DFT results

LDA run on cubic ZrTaF6 (space group Fm-3m, #225) finished: lowest optical phonon frequency at Γ (imaginary shown as negative) = 79.11 cm-1
LDA run on tetragonal Sn2GeSi (space group P-4m2, #115) finished: lowest optical phonon frequency at Γ (imaginary shown as negative) = 62.81 cm-1
PET-OMAD-S (machine-learned potential) run on hexagonal WC (space group P-6m2, #187), lattice parameters set to WN values finished: lowest optical phonon frequency at Γ (imaginary shown as negative) = 635.7 cm-1
SevenNet-0 (machine-learned potential) run on tetragonal SrPbZr2O6 (space group I-42m, #121) finished: lowest optical phonon frequency at Γ (imaginary shown as negative) = -97.88 cm-1